Relaxed structures from a DFT study of interstitial Zn at the As core of the Frank partial of vacancy type in GaAs (F-43m)

They can include metastable forms and reference structures, such as a clean host or a free molecule. Learned potentials proposed many of the starting structures, and made any amorphous part.

The defect in the dipole's cell (As308Ga308Zn, charge -2), relaxed in r2SCAN:
617
Lattice="21.3215 -21.2769 -1.8854 20.0624 21.2769 1.9412 0 0 16.0337" pbc="T T T"
As 23.977 -11.879 0.047
Ga 26.298 -11.042 0.028
As 26.299 -8.581 0.031
Ga 21.707 -7.755 0.05
Ga 28.546 -7.608 0.009
As 33.073 -7.441 0.036
Ga 7.857 -6.648 0.048
As 28.521 -5.199 0.022
As 14.834 -4.949 0.044
Ga 24.013 -4.542 0.039
Ga 30.565 -3.871 0.032
As 35.282 -3.727 0.05
Ga 3.356 -2.963 0.028
As 24.096 -2.108 0.038
Ga 29.542 -1.695 0.044
Ga 26.361 -1.23 0.022
As 3.503 -0.479 0.029
As 37.705 -0.351 0.047
As 19.104 -18.342 0.087
Ga 21.492 -17.583 0.09
As 21.586 -15.119 0.068
Ga 23.948 -14.346 0.058
Ga 16.948 -14.1 0.073
As 17.005 -11.635 0.066
Ga 19.352 -10.949 0.061
Ga 12.429 -10.393 0.061
As 19.384 -8.499 0.058
As 12.439 -7.937 0.063
Ga 14.809 -7.382 0.05
Ga 35.273 -6.251 0.055
As 21.712 -5.31 0.05
Ga 17.181 -4.321 0.058
As 7.893 -4.185 0.051
Ga 10.259 -3.649 0.096
Ga 37.637 -2.848 0.055
As 17.22 -1.901 0.068
Ga 19.54 -1.171 0.055
Ga 8.232 0.255 0.118
Ga 12.726 -0.585 0.246
Ga 14.977 2.142 0.227
As 10.337 -1.187 0.286
As 12.634 1.778 0.875
Ga 9.477 7.576 1.805
As 7.367 6.184 1.939
As 14.086 7.663 1.926
As 9.541 10.036 1.879
Ga 11.686 11.347 1.918
Ga 27.467 -14.292 2.035
As 27.483 -11.787 2.039
Ga 29.692 -10.615 2.017
As 22.849 -8.588 2.05
As 29.768 -8.155 2.032
Ga 25.16 -7.765 2.037
Ga 31.891 -6.772 2.043
As 25.158 -5.313 2.039
Ga 27.418 -4.38 2.025
As 31.896 -4.264 2.037
As 4.478 -3.855 2.039
Ga 34.053 -2.925 2.047
As 27.729 -1.949 2.027
Ga 22.984 -1.249 2.042
As 34.067 -0.296 2.038
Ga 38.951 0.454 2.044
Ga 31.879 0.999 2.03
As 22.991 1.179 2.045
Ga 25.301 1.95 2.034
As 4.96 2.807 2.009
As 32.158 3.48 2.019
Ga 7.376 3.612 2.02
Ga 34.542 4.034 2.021
As 25.304 4.357 2.025
As 18.539 4.528 2.049
Ga 27.649 4.924 2.021
Ga 20.825 5.304 2.03
As 34.654 6.519 2.009
As 27.726 7.357 2.005
As 20.845 7.743 1.996
Ga 30.105 7.861 2.007
Ga 23.158 8.477 1.999
Ga 16.329 8.586 1.969
As 30.127 10.315 1.998
As 23.185 10.919 1.984
As 16.306 11.03 1.95
Ga 25.524 11.597 1.989
Ga 18.609 11.867 1.967
As 25.556 14.041 1.981
As 18.637 14.324 1.955
Ga 20.977 15.102 1.966
As 21.046 17.561 1.956
As 22.671 -18.41 2.1
Ga 17.936 -17.49 2.09
As 25.122 -15.154 2.067
As 18.065 -15.011 2.076
Ga 20.428 -14.279 2.073
As 20.486 -11.815 2.063
As 13.548 -11.332 2.058
Ga 22.824 -11.048 2.053
Ga 15.901 -10.714 2.068
As 15.923 -8.264 2.065
As 8.965 -7.583 2.053
Ga 18.27 -7.62 2.061
Ga 11.328 -7.018 2.077
As 18.292 -5.183 2.062
As 11.358 -4.569 2.108
Ga 20.607 -4.453 2.055
Ga 13.749 -4.126 2.072
Ga 6.857 -3.184 2.06
As 20.677 -2.016 2.052
As 13.79 -1.734 2.134
Ga 16.136 -1.077 2.105
As 7.026 -0.68 2.103
Ga 4.735 0.308 2.058
As 16.268 1.32 2.104
Ga 18.528 2.099 2.068
Ga 13.984 5.265 2.134
As 11.564 4.759 2.522
As 12.751 1.502 3.391
As 10.853 6.889 3.68
Ga 12.897 8.286 3.915
As 12.893 10.721 3.927
As 15.149 14.255 3.945
As 17.502 17.6 3.947
As 19.965 20.874 3.938
Ga 26.285 -11.039 4.042
As 26.289 -8.577 4.046
Ga 28.522 -7.577 4.028
As 33.077 -7.456 4.044
As 28.505 -5.178 4.037
Ga 24.017 -4.544 4.045
Ga 30.562 -3.869 4.039
As 35.281 -3.729 4.048
Ga 3.336 -2.967 4.035
As 24.099 -2.11 4.046
Ga 29.539 -1.693 4.022
Ga 26.367 -1.237 4.043
As 3.442 -0.484 4.024
As 37.704 -0.351 4.046
Ga 1.125 0.395 4.005
As 30.543 0.501 4.039
Ga 35.358 0.52 4.032
As 26.402 1.146 4.046
Ga 15.04 2.12 4.035
As 8.554 2.603 4.04
As 35.617 3.05 4.028
Ga 3.746 3.645 3.992
As 28.739 4.114 4.044
As 21.917 4.453 4.04
Ga 31.126 4.479 4.037
Ga 24.223 5.19 4.045
As 31.212 6.936 4.016
Ga 33.576 7.485 4.012
As 24.272 7.619 4.003
As 17.433 7.782 3.994
Ga 26.611 8.271 3.989
Ga 19.728 8.584 4.001
As 26.641 10.702 3.987
As 19.744 11.032 3.979
Ga 29.016 11.242 3.998
Ga 15.131 11.776 3.955
Ga 22.069 11.79 3.986
As 22.111 14.244 3.976
Ga 24.462 14.955 3.987
Ga 17.465 15.131 3.957
Ga 19.869 18.398 3.954
As 19.1 -18.342 4.099
Ga 21.488 -17.583 4.102
As 21.582 -15.119 4.082
Ga 23.942 -14.345 4.072
Ga 16.947 -14.107 4.078
As 23.968 -11.877 4.061
As 17.006 -11.643 4.068
Ga 19.353 -10.951 4.067
Ga 12.445 -10.413 4.062
As 19.386 -8.501 4.061
As 12.465 -7.97 4.055
Ga 21.71 -7.758 4.055
Ga 14.823 -7.379 4.085
Ga 7.868 -6.651 4.059
Ga 35.274 -6.255 4.057
As 21.716 -5.312 4.054
As 14.852 -4.946 4.099
Ga 17.199 -4.331 4.079
As 7.905 -4.188 4.063
Ga 37.635 -2.848 4.061
As 17.278 -1.912 4.086
Ga 19.579 -1.166 4.065
Ga 12.696 -0.789 4.133
Ga 8.225 0.096 4.147
As 19.571 1.265 4.095
Ga 21.867 2.019 4.053
As 15.164 4.514 4.098
Ga 17.425 5.347 4.052
Ga 10.277 -3.661 4.161
Ga 11.036 3.105 4.245
As 10.341 -1.249 4.788
Ga 28.618 1.822 4.8
Ga 9.56 7.338 5.797
As 9.604 9.89 5.838
As 7.351 6.143 5.901
Ga 11.685 11.325 5.927
Ga 27.5 -14.314 6.045
As 27.494 -11.803 6.035
Ga 29.723 -10.662 5.961
As 29.778 -8.181 6.007
Ga 31.894 -6.775 6.041
Ga 27.416 -4.373 6.046
As 31.895 -4.26 6.044
As 4.466 -3.859 6.04
As 27.745 -1.944 6.046
As 34.132 -0.329 6.048
Ga 4.657 0.327 6.025
Ga 31.941 0.875 6.04
Ga 25.23 1.911 6.041
As 4.949 2.812 5.994
As 32.156 3.413 6.029
Ga 7.378 3.595 6.016
Ga 34.527 4.024 6.03
As 25.345 4.34 6.03
Ga 27.674 5.057 6.026
Ga 20.807 5.291 6.046
As 34.652 6.509 6.018
As 13.993 7.538 5.951
As 27.712 7.454 6.013
As 20.856 7.733 6.001
Ga 30.107 7.881 6.015
Ga 16.244 8.522 5.99
Ga 23.167 8.477 6.006
As 30.135 10.33 6.007
As 23.188 10.917 5.991
As 16.281 10.986 5.968
Ga 25.532 11.58 5.997
Ga 18.587 11.844 5.979
As 25.565 14.031 5.991
As 18.622 14.306 5.967
Ga 20.962 15.092 5.976
As 21.028 17.553 5.966
As 22.681 -18.408 6.108
Ga 17.933 -17.487 6.1
As 25.138 -15.153 6.073
As 18.061 -15.007 6.088
Ga 20.423 -14.276 6.084
As 20.482 -11.811 6.075
As 13.549 -11.339 6.072
Ga 22.82 -11.044 6.066
Ga 15.907 -10.739 6.075
As 22.845 -8.584 6.063
As 15.939 -8.297 6.072
Ga 25.155 -7.759 6.051
As 8.976 -7.584 6.065
Ga 18.28 -7.635 6.072
Ga 11.361 -7.101 6.07
As 25.155 -5.307 6.053
As 18.307 -5.202 6.074
As 11.412 -4.676 6.074
Ga 20.617 -4.464 6.064
Ga 13.745 -4.011 6.096
Ga 6.837 -3.176 6.056
Ga 34.073 -2.945 6.054
As 20.686 -2.03 6.067
As 13.85 -1.567 6.139
Ga 22.987 -1.259 6.055
Ga 16.2 -1.032 6.085
As 6.908 -0.659 6.078
Ga 38.937 0.454 6.058
As 22.952 1.167 6.053
As 16.062 1.371 6.135
Ga 18.392 2.109 6.082
As 18.509 4.536 6.074
Ga 13.884 5.087 6.084
As 12.095 3.453 6.389
As 10.365 -1.195 7.348
Ga 28.618 1.823 7.274
As 10.709 6.896 7.855
Ga 12.819 8.233 7.941
As 12.877 10.689 7.938
Ga 26.297 -11.041 8.046
As 26.298 -8.581 8.049
Ga 28.545 -7.609 8.027
As 28.519 -5.199 8.039
Ga 10.285 -3.621 7.974
Ga 3.34 -2.964 8.039
Ga 26.363 -1.23 8.043
As 3.447 -0.478 8.036
Ga 8.288 0.205 7.978
Ga 1.129 0.397 8.022
As 30.542 0.501 8.038
As 26.403 1.151 8.036
As 8.596 2.825 8.031
As 35.615 3.051 8.037
Ga 3.766 3.645 7.999
As 28.737 4.118 8.013
As 21.926 4.45 8.043
Ga 31.125 4.478 8.017
Ga 24.229 5.189 8.017
As 31.213 6.934 8.016
Ga 33.576 7.48 8.021
As 24.27 7.618 8.015
As 17.445 7.782 7.988
Ga 26.61 8.269 8.034
Ga 19.738 8.582 7.996
As 26.641 10.7 8.012
As 19.747 11.029 7.983
Ga 29.014 11.241 8.012
Ga 15.106 11.774 7.96
Ga 22.071 11.788 7.992
As 22.109 14.241 7.981
As 15.141 14.258 7.954
Ga 24.459 14.952 7.987
Ga 17.458 15.133 7.965
As 17.496 17.603 7.956
Ga 19.863 18.401 7.966
As 19.955 20.878 7.956
As 19.103 -18.342 8.105
Ga 21.491 -17.582 8.108
As 21.585 -15.118 8.087
Ga 23.947 -14.345 8.078
Ga 16.949 -14.102 8.093
As 23.976 -11.878 8.066
As 17.006 -11.637 8.088
Ga 19.353 -10.949 8.082
Ga 12.439 -10.428 8.082
As 19.385 -8.5 8.081
As 12.464 -7.986 8.079
Ga 21.708 -7.756 8.07
Ga 14.825 -7.4 8.067
As 33.071 -7.443 8.052
Ga 7.868 -6.636 8.062
Ga 35.271 -6.252 8.072
As 21.714 -5.31 8.073
As 14.863 -4.971 8.063
Ga 24.014 -4.542 8.059
Ga 17.203 -4.333 8.075
As 7.914 -4.17 8.056
Ga 30.564 -3.872 8.051
As 35.28 -3.727 8.067
Ga 37.634 -2.847 8.074
As 24.098 -2.108 8.062
As 17.277 -1.915 8.083
Ga 29.542 -1.695 8.056
Ga 19.581 -1.173 8.075
Ga 12.686 -0.599 8.106
As 37.703 -0.351 8.069
Ga 35.358 0.52 8.063
As 19.576 1.259 8.054
Ga 21.87 2.017 8.056
Ga 10.67 4.402 8.131
As 15.109 4.523 8.122
Ga 17.382 5.35 8.082
Ga 14.955 2.118 8.232
As 12.601 1.742 8.875
Ga 9.477 7.573 9.82
As 14.085 7.66 9.941
As 9.54 10.034 9.896
Ga 11.685 11.345 9.935
Ga 29.692 -10.616 10.034
As 29.768 -8.156 10.049
Ga 11.33 -7.024 10.047
As 11.362 -4.577 10.016
Ga 27.418 -4.381 10.044
As 4.478 -3.855 10.043
As 27.73 -1.949 10.048
As 13.795 -1.735 10.024
As 7.02 -0.673 9.999
Ga 4.729 0.311 10.015
Ga 31.879 0.998 10.049
As 4.958 2.809 10.015
As 32.158 3.479 10.038
Ga 7.378 3.611 10.012
Ga 34.542 4.033 10.041
As 25.302 4.355 10.042
Ga 27.647 4.921 10.037
Ga 20.825 5.304 10.044
As 7.364 6.182 9.95
As 34.654 6.517 10.032
As 27.725 7.354 10.022
As 20.845 7.743 10.013
Ga 30.103 7.856 10.023
Ga 23.159 8.478 10.015
Ga 16.327 8.585 9.984
As 30.129 10.309 10.014
As 23.188 10.921 10
As 16.304 11.029 9.966
Ga 25.528 11.601 10.005
Ga 18.607 11.865 9.983
As 25.565 14.047 9.994
As 18.633 14.321 9.971
Ga 20.971 15.1 9.982
As 21.034 17.558 9.972
As 22.678 -18.412 10.115
Ga 17.938 -17.49 10.109
As 25.125 -15.158 10.084
As 18.066 -15.011 10.097
Ga 20.429 -14.279 10.093
Ga 27.469 -14.297 10.052
As 20.486 -11.815 10.084
As 27.485 -11.79 10.055
As 13.548 -11.334 10.091
Ga 22.825 -11.048 10.072
Ga 15.901 -10.714 10.09
As 22.849 -8.588 10.071
As 15.923 -8.264 10.093
Ga 25.16 -7.765 10.057
As 8.965 -7.583 10.065
Ga 18.271 -7.62 10.085
Ga 31.891 -6.773 10.061
As 25.158 -5.313 10.06
As 18.292 -5.183 10.092
Ga 20.608 -4.453 10.079
As 31.897 -4.266 10.054
Ga 13.752 -4.128 10.069
Ga 6.856 -3.181 10.062
Ga 34.053 -2.925 10.065
As 20.678 -2.016 10.088
Ga 22.985 -1.249 10.069
Ga 16.14 -1.079 10.073
As 34.067 -0.296 10.058
Ga 38.951 0.454 10.069
As 22.991 1.178 10.064
As 16.266 1.319 10.106
Ga 25.3 1.948 10.051
Ga 18.526 2.099 10.077
As 18.539 4.528 10.063
Ga 13.981 5.262 10.147
As 11.561 4.758 10.531
As 12.783 1.53 11.394
As 10.322 -1.239 11.673
As 10.852 6.886 11.696
Ga 12.896 8.284 11.93
As 12.893 10.719 11.944
Ga 28.523 -7.578 12.045
Ga 10.248 -3.68 12.024
Ga 3.351 -2.964 12.045
Ga 29.54 -1.694 12.04
Ga 12.736 -0.784 12.004
As 3.494 -0.481 12.032
Ga 8.17 0.136 12.02
Ga 1.158 0.391 12.026
Ga 15.062 2.14 12.043
As 8.554 2.623 12.042
As 35.618 3.051 12.049
Ga 3.753 3.639 12.006
As 31.212 6.936 12.034
Ga 33.575 7.484 12.037
As 24.271 7.618 12.02
As 17.436 7.789 12.01
Ga 26.61 8.27 12.004
Ga 19.731 8.588 12.018
As 26.641 10.701 12.002
As 19.745 11.035 11.995
Ga 29.015 11.241 12.012
Ga 15.13 11.776 11.971
Ga 22.07 11.791 12.002
As 22.111 14.245 11.99
As 15.148 14.255 11.962
Ga 24.462 14.955 11.996
Ga 17.465 15.131 11.974
As 17.501 17.601 11.965
Ga 19.869 18.399 11.974
As 19.965 20.875 11.969
As 19.106 -18.343 12.116
Ga 21.496 -17.587 12.119
As 21.586 -15.122 12.1
Ga 23.946 -14.349 12.09
Ga 16.947 -14.106 12.097
As 23.971 -11.881 12.078
As 17.005 -11.64 12.09
Ga 26.287 -11.042 12.059
Ga 19.352 -10.95 12.087
Ga 12.436 -10.383 12.083
As 26.291 -8.579 12.063
As 19.384 -8.5 12.085
As 12.443 -7.929 12.071
Ga 21.709 -7.757 12.076
As 33.078 -7.457 12.061
Ga 14.808 -7.363 12.102
Ga 7.856 -6.662 12.072
Ga 35.276 -6.255 12.075
As 21.714 -5.312 12.078
As 28.507 -5.179 12.055
As 14.826 -4.925 12.12
Ga 24.016 -4.544 12.066
Ga 17.178 -4.319 12.097
As 7.885 -4.203 12.067
Ga 30.563 -3.87 12.056
As 35.282 -3.729 12.065
Ga 37.637 -2.848 12.079
As 24.097 -2.11 12.071
As 17.224 -1.9 12.103
Ga 19.542 -1.165 12.086
Ga 26.366 -1.238 12.064
As 37.706 -0.351 12.069
As 30.541 0.502 12.057
Ga 35.359 0.521 12.053
As 26.4 1.145 12.064
As 19.561 1.266 12.11
Ga 21.86 2.017 12.068
As 28.738 4.114 12.061
As 15.173 4.53 12.111
As 21.914 4.451 12.056
Ga 31.125 4.479 12.055
Ga 24.22 5.188 12.061
Ga 17.433 5.356 12.068
Ga 11.047 3.107 12.261
Ga 28.616 1.823 12.818
Ga 9.562 7.338 13.813
As 7.355 6.14 13.919
As 9.604 9.89 13.855
Ga 11.687 11.324 13.944
Ga 29.724 -10.662 13.978
As 29.78 -8.182 14.024
Zn 10.335 -1.158 14
Ga 4.73 0.31 14.042
As 4.959 2.804 14.011
As 32.155 3.414 14.046
Ga 7.377 3.591 14.034
Ga 34.527 4.025 14.05
As 25.343 4.34 14.047
Ga 27.672 5.059 14.043
As 34.651 6.511 14.041
As 13.993 7.538 13.968
As 27.712 7.456 14.029
As 20.855 7.732 14.018
Ga 30.107 7.885 14.031
Ga 16.245 8.524 14.006
Ga 23.166 8.475 14.022
As 30.133 10.335 14.023
As 23.185 10.915 14.007
As 16.282 10.988 13.984
Ga 25.528 11.576 14.013
Ga 18.588 11.846 13.996
As 25.557 14.025 14.002
As 18.626 14.309 13.983
Ga 20.967 15.095 13.991
As 21.039 17.557 13.981
As 22.69 -18.411 14.126
Ga 17.936 -17.488 14.116
As 25.143 -15.158 14.09
As 18.063 -15.009 14.104
Ga 20.425 -14.277 14.1
Ga 27.504 -14.317 14.064
As 20.483 -11.813 14.091
As 27.496 -11.806 14.052
As 13.541 -11.319 14.09
Ga 22.821 -11.045 14.082
Ga 15.9 -10.727 14.093
As 22.847 -8.586 14.079
As 15.925 -8.283 14.09
Ga 25.157 -7.76 14.067
As 8.969 -7.577 14.081
Ga 18.27 -7.626 14.089
Ga 11.337 -7.017 14.082
Ga 31.896 -6.775 14.058
As 25.158 -5.308 14.069
As 18.29 -5.191 14.092
As 11.343 -4.566 14.083
Ga 20.604 -4.461 14.081
Ga 27.417 -4.373 14.063
As 31.896 -4.261 14.061
Ga 13.7 -3.982 14.114
As 4.481 -3.852 14.056
Ga 6.858 -3.176 14.072
Ga 34.073 -2.946 14.071
As 20.659 -2.026 14.084
As 27.748 -1.945 14.064
Ga 22.968 -1.259 14.072
Ga 16.11 -1.024 14.101
As 7.032 -0.654 14.093
As 34.129 -0.329 14.065
Ga 38.952 0.453 14.076
Ga 31.939 0.875 14.057
As 22.946 1.168 14.069
Ga 25.226 1.911 14.057
Ga 18.386 2.107 14.099
As 18.508 4.535 14.091
Ga 13.891 5.087 14.102
Ga 20.806 5.289 14.062
As 13.723 -1.53 14.157
As 16.051 1.38 14.153
As 12.104 3.448 14.41
Ga 28.617 1.824 15.291
As 10.709 6.898 15.872
Ga 1.165 0.391 16.037
Ga 3.774 3.638 16.02
As 28.736 4.12 16.029
Ga 31.125 4.481 16.034
Ga 24.227 5.189 16.035
As 31.211 6.938 16.033
Ga 33.572 7.494 16.038
As 24.271 7.619 16.032
As 17.449 7.79 16.005
Ga 12.82 8.233 15.959
Ga 19.741 8.587 16.012
As 12.879 10.689 15.955
As 26.641 10.704 16.029
As 19.75 11.035 16
Ga 29.015 11.247 16.029
Ga 15.108 11.775 15.978
Ga 22.074 11.793 16.008
As 22.114 14.247 15.997
As 15.144 14.259 15.971
Ga 24.466 14.956 16.003
Ga 17.461 15.135 15.982
As 17.504 17.604 15.973
Ga 19.873 18.401 15.984
As 19.978 20.876 15.974
As 30.54 0.502 16.056
Ga 35.359 0.52 16.077
As 26.401 1.152 16.052
As 19.568 1.26 16.073
Ga 21.865 2.015 16.074
As 8.591 2.839 16.065
As 35.617 3.05 16.053
As 21.924 4.45 16.061
As 15.121 4.541 16.141
Ga 17.392 5.361 16.1
Ga 26.611 8.272 16.051
Ga 10.683 4.409 16.154
